DFT results

Compound, Symmetry, Method, Heat of formation [eV per atom]
Sc3Pt2Rb3S10, Cm, r2SCAN meta-GGA, -1.47